* β-Si3N4(0001) with 6.0 NH2 and 6.0 NH per nm², Hf atom (bonded to 4 O, and to N of the surface) of intact adsorbed Hf(OEt)4, coverage 0.67 per nm²: r2SCAN on r2SCAN+rVV10 geometries atoms-in-molecules (AIM) charge on Hf in the ground state 2.58 e, QTAIM charge of Hf in the presence of the core hole, including the hole's charge 2.72 e, Bader electrons gained by the adsorbate upon core-hole creation (overestimates the charge transfer) 0.14
* reaction of SiH₃-Cl with F⁻ in water that breaks the Si–Cl bond, 3 added explicit waters, c(etchant) = 1 mol/L, along the associative path: PBE0-D3(BJ)/SMD//B3LYP-D4 (remark: this method missed its lab check; rough, as its top isn't a saddle) Gibbs free energy barrier at 25 °C (largest rise from the reactants or any preceding minimum) 31.0 kJ/mol, log₁₀(k_TST/s⁻¹) per bond (25 °C, [etchant] = 1 M) 7.4
* CsCl-type LiPb: PBEsol + Boltzmann transport with electron-phonon scattering (remark: the same calculation in r2SCAN missed its lab check on Hall coefficients for a constant mean free path; the lattice has imaginary phonons at 295 K in one or more functionals; may not be converged; the phonons aren't converged) initial slope dρ_H/dB of the ordinary Hall resistivity at 295 K (negative if electron-like) 0.011 ×10⁻¹⁰ m³/C
* fluorinated MgO(111), with 13.1 bridging F per nm², recoil ejection of MgF from the surface, kick along the outward normal to the group MgF as a whole with ligands that it shared with its neighbours, which has 3 Mg-O, 2 Mg-F and 2 F-Mg bonds to the surface and whose Mg lies 0.96 Å below the highest atom, 0.91 nm² cell at 0 K, one trajectory after a recoil of 14.01 eV: r2SCAN molecular dynamics magnetic moment summed over the atomic spheres of the MgF at 6.94 fs 0.00 Bohr magnetons, magnetic moment summed over the atomic spheres of the MgF at 14.3 fs 0.00 Bohr magnetons, magnetic moment summed over the atomic spheres of the MgF at 21.82 fs 0.00 Bohr magnetons, magnetic moment summed over the atomic spheres of the MgF at 29.54 fs 0.00 Bohr magnetons, magnetic moment summed over the atomic spheres of the MgF at 37.98 fs 0.00 Bohr magnetons, magnetic moment summed over the atomic spheres of the MgF at 47.43 fs 0.00 Bohr magnetons
* gaseous methylsilane (SiH3Me), C atom (bonded to 3 H and Si), isolated molecule: HSE06 ΔSCF on r2SCAN+rVV10 geometries C 1s core ionization energy (vacuum-level reference, calibrated using one measured peak) 290.43 eV, C 1s XPS peak shift in binding energy, referenced to C with 4 bonded H neighbours in CH₄ vapour -0.41 eV
* step in which adsorbed CH₃C(O)CCHC(CCH)CH(CH)CH₂ and adsorbed O react to give adsorbed CH₃C(O)CCHC(CCH)CH(C)CH₂ and adsorbed OH on Ru(10-15): RPBE//rev-vdW-DF2 (remark: not checked against measurements) reaction energy with each species adsorbed separately 0.24 eV
* near-interface O vacancy with added NH, for a-Al₂O₃ on a-InGaZnO₄, a-Al₂O₃ side of interface 1, d = 2.0 Å: HSE06 hybrid DFT (remark: one site in one model) total spin magnetization in charge state +1 1 Bohr magnetons, peak single-atom spin from Hirshfeld population analysis, on N, in the +1 charge state 0.78 Bohr magnetons
* F/a-SiO₂ at 4.1 F atoms nm⁻², C atom (in C3H6O; bonded to 3 H and C; C-C 1.51 Å) of reacted acetone (inserted into a surface Si-O bond), surface coverage 0.69 nm⁻²: r2SCAN on r2SCAN+rVV10 geometries (remark: one small patch, and a learned potential made the glass; the surface is metastable, as it has a lower form; other products may be lower) atoms-in-molecules (AIM) charge on C in the ground state 0.04 e, QTAIM charge of C in the presence of the core hole, including the hole's charge -1.11 e, Bader electrons gained by the adsorbate upon core-hole creation (overestimates the charge transfer) 0.15
* a-In-Zn-O (cation ratio In:Zn = 1:2), Zn atom (bonded to 5 O; 3.74 Å from the defect) at an O vacancy holding one H (charge +1; as H on metal; the missing O was bonded to 2 In and 2 Zn; nearest metals Zn at 1.9 Å, In at 2.1 Å, In at 2.3 Å, Zn at 2.9 Å and Zn at 3.5 Å): LAK on r2SCAN geometries (remark: such values missed their lab check; a learned potential made the glass) ⁶⁷Zn quadrupole coupling C_Q (eQV_zz/h) 21.2 MHz
* AlMe3 adsorbed on bare α-Al2O3(0001), molecular adsorbate, areal density 0.73 nm⁻²: ωB97M-V//r2SCAN+rVV10 (remark: not checked against measurements; at best metastable, as a reacted form is lower in r2SCAN+rVV10) ΔE_ads relative to ½ Al2(CH3)6(g) -3.37 eV
* amorphous phase of In-Ga-Zn-O with 3:1:2 cation stoichiometry, O atom (bonded to 1 In, 2 Ga and 1 Zn; 3.18 Å from the defect) at an O vacancy holding one H (charge +1; as H on metal; the missing O was bonded to 2 In, 1 Ga and 1 Zn; nearest metals Zn at 1.8 Å, In at 2.0 Å, In at 2.1 Å, Ga at 2.8 Å and Ga at 3.5 Å): LAK on r2SCAN geometries (remark: such values missed their lab check; a learned potential made the glass; the sign means little, as η is near 1) ¹⁷O NMR quadrupolar coupling parameter C_Q 3.63 MHz
* the reaction SiFI2* → SiI2* + F* on Si-terminated tetragonal WSi2(112): rev-vdW-DF2 breaking F-Si bond distance at the TS 1.77 Å, absolute value of the transition-state imaginary frequency, frozen slab 46 cm-1, net charge on the adsorbate at the saddle point (Bader partitioning) -0.46 e, ZPVE correction to the forward barrier height -0.02 eV
* gaseous Zr2(C8H13O3)2(OiPr)6 in the saturated vapor over solid Zr2(C8H13O3)2(OiPr)6 (C8H13O3 has SMILES CC([O-])=CC(=O)OC(C)(C)C), molecular crystal, space group P-1, Z = 2 in the primitive cell: PBE0-D4//rev-vdW-DF2 (remark: the same calculation in rev-vdW-DF2 missed its lab check on differences between like compounds; melting and decomposition are ignored; this method overstates metal-organics' vapor pressures, on average over tenfold; a very soft mode may overstate the entropy and pressure) mole fraction at the temperature giving a vapor pressure of 1 Torr 0.60
* gas-phase dissociation Mo(CO)4(CNMe) → Mo(CO)4 + CNMe, CNMe: methyl isocyanide: r2SCAN-D4//ωB97X-D3(BJ) (remark: not checked against measurements) BDE(0 K) 1.89 eV
* gaseous AlCl(SH), name: chloro(sulfanyl)aluminium: binary-encounter-Bethe (BEB) theory on Hartree-Fock orbitals with an ωB97M-V threshold (remark: not checked against measurements) total electron impact ionisation cross-section at 70 eV 10.2 Å², total electron impact ionisation cross-section at 100 eV 9.46 Å², total electron impact ionisation cross-section at 200 eV 7.01 Å², total electron impact ionisation cross-section at 500 eV 3.90 Å², total electron impact ionisation cross-section at 1000 eV 2.31 Å²
* gaseous Cu(iPr-fmd)2, iPr-fmd: N,N'-diisopropylformamidinato: ωB97M-V//PBE0-D3(BJ) spin multiplicity 2S+1 of the electronic ground state 2
* oxygen vacancy in amorphous In–Zn–O (In:Zn = 1:1), 162-atom model no. 5, E_F = E_CBM, chemical potential from ½O₂: DD-PBE0 (remark: a learned potential made the glass; not checked against measurements; corrected for the glass's own relaxation) E_f + E_m (lowest formation energy, long-range migration barrier), q = +2 3.37 eV
* otherwise H-covered Si(110), reaction Si2H6(g) → SiH3* + SiH3* (dissociative adsorption) at two bonded surface atoms (bare Si and bare Si), 1.25 nm² cell: transition-state theory on rev-vdW-DF2//r2SCAN+rVV10 (remark: r2SCAN+rVV10 missed its lab check on barriers) log10 of the gas-surface reaction rate in s⁻¹ per free site at a reactant gas pressure of 1 Torr and 400 °C 1.8, log10 of the gas-surface reaction rate in s⁻¹ per free site at a reactant gas pressure of 1 Torr and 600 °C 1.8, log10 of the gas-surface reaction rate in s⁻¹ per free site at a reactant gas pressure of 1 Torr and 800 °C 1.9, log10 of the gas-surface reaction rate in s⁻¹ per free site at a reactant gas pressure of 1 Torr and 1000 °C 2.0, base-10 logarithm of the rate constant (s⁻¹) at 400 °C, with the adsorbed state as the initial state 9.6, base-10 logarithm of the rate constant (s⁻¹) at 600 °C, with the adsorbed state as the initial state 10.2
* bare Mo(110), reaction Mo(C6H6)2 → C12H11Mo* + H* (by C-H scission) at a full inhibitor layer of bis(dimethylamino)dimethylsilane (bound by SiMe2(NMe2)2 → SiC6H17N2* + ½ H2; 2.0 per nm²), 1.54 nm² cell: rev-vdW-DF2//r2SCAN+rVV10 (remark: not checked against measurements; a structure isn't fully relaxed; the inhibitors move aside, over an unknown barrier) energy change of reaction from isolated reactants to adsorbed products 0.72 eV
* W-segregated Mo(110)/Ru(0001) coincidence interface, A = 1.05 nm² per solute, coincidence lattice of 15:16 surface meshes, azimuthal rotation 24.7°, Ru strained by 3% and 0.9%: GGA-PBEsol (remark: not checked against measurements; an idealized interface, with no sites tried inside the Ru) E_seg,min (from a bulk Mo substitutional site, negative if bound) 0.01 eV
* gas-phase electron-impact dissociative ionization e + PtCl(CO)₂ → Pt(CO)₂⁺ + Cl + 2e: PBE0-D3(BJ)//ωB97X-D3(BJ) (remark: not checked against measurements) minimum energy thermochemically required for the reaction at 0 K 11.17 eV
* amorphous phase of In-Ga-Zn-O with 1:4:1 cation stoichiometry, O atom (neighbours Ga at 1.85 Å (which has 3 O), Zn at 1.95 Å (4 O), In at 2.06 Å (6 O); 3.23 Å from the defect) at an O vacancy (charge 0; the missing O was bonded to 3 Ga; nearest metals Ga at 1.4 Å, Ga at 1.6 Å, Ga at 2.1 Å, Ga at 2.8 Å and Ga at 3.4 Å): r2SCAN ΔSCF (remark: not checked against measurements; a learned potential made the glass) ΔBE(O 1s) relative to the O mean in the defect-free film -1.14 eV
* monoclinic HfO2(001) on amorphous SiO2, Hf atom (bonded to 6 O at 2.02 to 2.22 Å; 2.4 Å from the defect's centre; 1.5 Å into the monoclinic HfO2 from the interface) at an O vacancy (charge -1; spin moment 1 μB; 0.2 Å into the monoclinic HfO2 from the interface) in a stack: HSE06 ΔSCF (remark: atoms' shifts narrowly missed their lab check; one small model of the interface; the mean of any spin-split line; the frozen core made Hf's shifts 21% too large in test molecules) Hf 4f CLS vs. the same atom with the defect absent -1.54 eV
* BH₂* → BH* + H* on Ir(111): harmonic transition-state theory on optB88-vdW//rev-vdW-DF2 (remark: the same calculation in rev-vdW-DF2 missed its lab check on barriers) log10 k_f(200 °C) in s⁻¹ 13.0, log10 k_f(300 °C) in s⁻¹ 13.1, log10 k_f(400 °C) in s⁻¹ 13.1, log10 of the site-normalized backward rate constant in s⁻¹ at unit coverages, 300 °C 8.2
* bulk Si (Fd-3m) containing Te_Si defects at a site fraction of 1.56% (7.7×10²⁰ cm⁻³), neutral dopants in a periodic supercell, undoped r2SCAN lattice parameters, without SOC: LAK on r2SCAN geometries (remark: the same calculation in HSE06 missed its lab check) theoretical shift in band-gap energy when the undoped host is given as many electrons, balanced by a uniform positive background charge -0.009 eV, Drude effective mass of the pure host with as many conduction electrons on a homogeneous positive background 0.388 mₑ, bare plasma frequency ω_p of the dopant-free host with equally many electrons in jellium 2.35 eV
* porous organosilicate glass (SiCOH) with two methyl groups to three Si (modelled as Si27C18O45H54), reaction Si-O + NH3 → Si-NH2 + H-O of one molecule with one Si-O bond, at one 1.62 Å bond picked as typical, with the attacked Si bonded to 3 O and 1 C, and the leaving O to 2 Si at an angle of 141° to the bond: transition-state theory on r2SCAN+rVV10 (remark: not checked against measurements; the glass is a bond-switching model; may be several orders of magnitude too high; no tunnelling or back reaction) log10(k/s⁻¹) at 25 °C, with the molecule already next to the bond -19.6, decadic logarithm of the rate in s⁻¹, normalised per bond, with the dissolved molecules in equilibrium with 1 bar of gas at 25 °C -21.4
* a-In-Ga-O (cation ratio In:Ga = 2:1), In atom (bonded to 6 O; 2.62 Å from the defect) at interstitial H (charge +1; as a hydroxyl; nearest metals In at 2.6 Å, In at 2.6 Å, In at 2.9 Å, In at 3.2 Å and Ga at 3.4 Å): r2SCAN meta-GGA (remark: not checked against measurements; a learned potential made the glass; without the cell's charged background, about 0.2 eV higher per unit of positive charge; with the core hole its sign may differ) In 1s XPS binding energy shift (initial-state approximation) referenced to the mean of all In sites in the defect-free film -0.06 eV, initial-state chemical shift of the In 1s XPS binding energy from the same atom's defect-free value 0.17 eV
* gas-phase dissociative electron attachment e⁻ + MoF5(SMe) → MoF4(SMe) + F⁻: B2GP-PLYP-D3(BJ)//ωB97X-D3(BJ) (remark: not checked against measurements) minimum energy thermochemically required for the reaction at 0 K -0.13 eV
* CH₂NH* → CHNH* + H* on Co(0001): rev-vdW-DF2 (remark: this method missed its lab check) barrier height from the adsorbed reactant to the transition state 0.23 eV, energy of the activated complex relative to the reactant in the gas phase -1.30 eV
* the gas-phase dissociative electron attachment e⁻ + SnCl2I → SnCl2⁻ + I: PBE0-D3(BJ)//ωB97X-D3(BJ) (remark: not checked against measurements) minimum energy thermochemically required for the reaction at 0 K -0.71 eV
* a-In-Zn-O (cation ratio In:Zn = 5:1), O atom (bonded to 3 In; 3.12 Å from the defect) at interstitial H (charge -1; as a hydroxyl; nearest metals Zn at 2.5 Å, In at 2.6 Å, In at 2.8 Å, In at 2.9 Å and In at 2.9 Å): HSE06 on r2SCAN geometries (remark: such values missed their lab check; a learned potential made the glass; it may ionize in a larger cell; metals trap two of the electrons, and in HSE06 such forms are almost never as stable as charge +1; includes a lasting rearrangement of the glass) ¹⁷O NMR quadrupolar coupling parameter C_Q 4.77 MHz
* SiGe (F-43m) with C on 1.56% of the Ge sites (3.7×10²⁰ cm⁻³), ordered alloy, periodic array of neutral dopants, at the undoped r2SCAN lattice, no spin-orbit coupling: r2SCAN meta-GGA (remark: not checked against measurements) free-carrier-to-dopant ratio n_free/N_dop (carriers in host bands) 0.00